Simulation summary

With PBEsol, we obtain for trigonal barium chromium vanadium oxide BaCrV2O8 in P-3m1 (on the lattice of BaMoV2O8) a reflectivity at 589 nm of 16.53 %, an optical constant n at 589 nm of 2.344, a k (589 nm) of 0.225, an optical constant n at 193 nm of 1.892 and a k (193 nm) of 0.919.
With r²SCAN, we obtain for tetragonal intermetallic TaW4Co4 in I4/mmm (on the lattice of TaW4Mo4) a theoretical electronic band gap of 0.00 eV.
With PBEsol, we obtain for orthorhombic uranium cadmium oxide UCdO4 in Cmmm (+2.4% uniaxial strain along [001]) (remark: without LO-TO splitting) a highest phonon wavenumber at q = 0 (without LO–TO splitting) of 707 cm⁻¹.
Calculations on monoclinic intermetallic W5Mo7 in P2/m (+1% biaxial strain in the (001) plane) with r²SCAN yield a volume per atom of 16.0 Å3/atom.
With MS1, we obtain for monoclinic indium gallium aluminum antimonide In3GaAl2Sb6 in Cm (Cm order with 50% unlike pairs) (remark: doubtful: it includes the strain energy of another functional's geometry) an energy relative to the ordered Pm structure of -0.040 meV/atom.
With MS1, we obtain for Mg3Pt3Zn2 in Immm an electronic DOS in a window of about ±0.2 eV centered on the Fermi energy of 0.243 states/eV per atom.
Calculations on Hf3S2Se2Te2 in P3m1 with TM (remark: doubtful: it includes the strain energy of another functional's geometry) yield an E_form of -1.29 eV atom⁻¹.
With Stillinger-Weber (force field), we obtain for Cd4Hg2SeTe5 in Cm a volume per atom of 32.8 Å3/atom.
With PET-OMat-S (machine-learned potential), we obtain for Ta5CoSi2 in P-4m2 (remark: without LO-TO splitting) a highest phonon wavenumber at q = 0 (without LO–TO splitting) of 302 cm⁻¹.
Calculations on tetragonal intermetallic U2RuGa8 in P4/mmm (+2.4% uniaxial strain along [001]) with HSE06 (remark: not the ground state; doubtful) yield a magnetic moment of 0.50 μB per atom.
Calculations on rhombohedral SrBiFeNbO6 in R3 with HSE06 yield a maximum local spin moment of 3.592 μB.
Calculations on monoclinic Pu in P21/m with PBEsol+SOC (remark: doubtful) yield an electronic DOS in a window of about ±0.4 eV centered on the Fermi energy of 2.214 states/eV per atom, a maximum local spin moment of 0.819 μB and a maximum absolute site-resolved orbital moment m_orb of 0.395 μB.